First-principles data

At the r2SCAN level, As2 Cu1 Pd7 (No. 139) shows a 4p orbital population per As atom (occupied states) of 3.4 and a DOS-weighted average of E − EF over occupied As 4p states of -5.07 eV.
According to r2SCAN, Ba3 Ga3 Zn8 (No. 12) has a R at λ = 450 nm of 60 %, a R at λ = 550 nm of 58 %, a R at λ = 633 nm of 56 % and a R at λ = 650 nm of 57 %.
At the HSE06 level, quadruple perovskite BiCu3Cr4O12 (No. 204) shows a calculated smallest direct gap of 1.59 eV and a calculated Eg (with SOC) of 1.56 eV.
According to r2SCAN+U, F6 K1 Mo1 Sr1 (No. 163) has an effective mass of electrons of 0.60 m0.